Simulation summary

According to r²SCAN, Mg4Ag3Au2 in C2/m has a hyperbolic spectral bandwidth Δ(ħω) of 0.00 eV and a mean imaginary dielectric constant ε₂ due to interband transitions at wavelengths of 800 to 2500 nm of 30.
According to r²SCAN+rVV10, C12H14BrCuN2 in P-1 has an incompressibility of 14 GPa.
According to r²SCAN, Ca2Ni5Zn12 in R-3m has a mean Bader basin volume V_Bader of Ca of 13.6 Å³, a mean Bader basin volume V_Bader of Ni of 13.4 Å³ and a mean Bader basin volume V_Bader of Zn of 15.3 Å³.
According to r²SCAN, Zr3Be2B4 in C2/m has a zirconium 4d occupation number per atom of 2.9, a zirconium 4d band centre (filled states only, Fermi level at zero) of -2.30 eV, a boron 2p occupation number per atom of 2.5 and a boron 2p band centre (filled states only, Fermi level at zero) of -3.04 eV.
At the r²SCAN level, LiLu2Ir in Fm-3m shows a lutetium 5d occupation number per atom of 2.2, a lutetium 5d band centre (filled states only, Fermi level at zero) of -2.15 eV, a lutetium 4f occupation number per atom of 14, a lutetium 4f band centre (filled states only, Fermi level at zero) of -4.67 eV, an iridium 5d occupation number per atom of 8.0 and an iridium 5d band centre (filled states only, Fermi level at zero) of -2.72 eV.
According to r²SCAN, BaIn2Mg4 in P42/mnm has a wavelength of the reflectance dip of 490 nm and a reflectance at the dip of 65 %.
At the r²SCAN level, N2ScZr in P4/mmm shows an absolute value of the nuclear quadrupole coupling constant of zirconium of 3.63 MHz and a max. NQR freq. (Zr) of 1.09 MHz.
According to r²SCAN+rVV10, Pb2Se3Tl2 in C2/m has an energy offset between the first and second valence bands of 0.78 eV.
According to r²SCAN, Mn3Ni12Sb in P4/mmm has a zz component of the Sb electric-field-gradient tensor in its principal axis system of 3.93 ×10²¹ V/m², a (V_xx − V_yy)/V_zz at the Sb site of 0.00, an absolute value of the nuclear quadrupole coupling constant of antimony of 51.6 MHz and a max. NQR freq. (Sb) of 15.5 MHz.
At the r²SCAN level, AuPtRhZn3Zr3 in P-6 shows a DOS(E_F) (with SOC) of 0.51 per eV per atom.
At the r²SCAN level, ordered Ta0.5Nb0.5Co3 in Pmm2 shows a max. atomic-sphere spin moment m_s of 1.68 Bohr magnetons.
At the r²SCAN level, PTiW in P-62m shows an elastic constant C11 of 403 GPa, an elastic constant C12 of 183 GPa, an elastic constant C13 of 147 GPa, an elastic constant C33 of 358 GPa and an elastic constant C44 of 140 GPa.